formula	symmetry	case	method	result
Ca3CdAl6O12	R3m	-	r2SCAN meta-GGA	net magnetic moment 0.00 μB per atom
RbLi2AcF6	R32	no spin	r2SCAN meta-GGA	calculated least direct gap 8.03 eV